DFT (PBEsol) run on 3R-AgInO₂, point defect Se_Ag, 1 of 16 replaced (remark: doubtful: the moment doesn't fit the electron count, so bands are partly filled on this k-mesh) finished: net spin moment of the cell = 1.158 μB, largest spin moment on one atom = 0.258 μB
r2SCAN meta-GGA run on Pb₂SeTe in R3m, No. 160, (112̄0) face, film thickness 8.7 Å finished: electron affinity = 3.37 eV
r2SCAN meta-GGA run on intermetallic Mg₅Zn in P6̄m2, No. 187, (112̄0) face, film thickness 6.3 Å finished: mean distance to the nearest neighbour = 2.892 Å, distance between the film's outermost nuclei = 4.655 Å, shortest distance between two atoms = 2.598 Å
SevenNet-0 (machine-learned potential) run on Ga₂S₂Se in I4₁md, No. 109, point defect Sn_Ga, 1 of 12 replaced finished: substitution energy = 0.90 eV